Pt2RhS6 (space group C2/m) | r2SCAN+rVV10 | real part of the relative permittivity at 633 nm: 12 | ε2 at 633 nm: 9.0
Co3Ni (space group I4/mmm, tetragonal) | DFT-r2SCAN (remark: metallic, and in good metals electrons carry most of the heat) | Pugh's ductility index (B/G): 2.13 | longitudinal sound velocity: 6.21 km/s | transverse sound velocity: 3.34 km/s | average speed of sound: 3.73 km/s | ΘD: 504 K | amorphous limit of the lattice thermal conductivity: 1.5 W/mK
C10H9ClN4S (space group P-1, triclinic) | r2SCAN+rVV10 | electron m* at 15° relative to [110]: 2.9 mₑ | electron m* at 14° relative to [1−10]: 15 mₑ | me* (3° from [001]): 31 mₑ
NaMgAsO4 (space group Pnma, orthorhombic) | DFT-r2SCAN | average Bader volume of Na: 7.9 Å^3 | average Bader volume of Mg: 5.0 Å^3 | average Bader volume of As: 7.6 Å^3 | average Bader volume of O: 15.7 Å^3
Zr6C2N (space group P-31m, trigonal) | DFT-r2SCAN | electric field gradient (EFG) Vzz at zirconium nuclei: 2.33 ×10²¹ V/m² | asymmetry parameter η of the Zr EFG tensor: 0.20 | abs(CQ) for Zr: 9.90 MHz | highest nuclear quadrupole resonance frequency of zirconium: 2.95 MHz | electric field gradient (EFG) Vzz at carbon nuclei: 0.10 ×10²¹ V/m² | asymmetry parameter η of the C EFG tensor: 0.00
Ag2PbSeS (space group I4cm, tetragonal) | r2SCAN+rVV10 | 4d orbital population per Ag atom (occupied states): 9.8 | barycentre of the filled part of the Ag 4d band referenced to the valence band edge Ev: -3.89 eV | 6s orbital population per Pb atom (occupied states): 1.9 | barycentre of the filled part of the Pb 6s band referenced to the valence band edge Ev: -7.43 eV | 6p orbital population per Pb atom (occupied states): 1.7 | 4p orbital population per Se atom (occupied states): 4.7
RbLuCoO3 (space group Cmcm, orthorhombic) | r2SCAN+U | electron effective mass m*: 3.50 mₑ
Ni5Rh2Pd2 (space group P-1, triclinic) | DFT-r2SCAN | average Bader charge of Ni: 0.18 e | average Bader charge of Rh: -0.19 e | average Bader charge of Pd: -0.27 e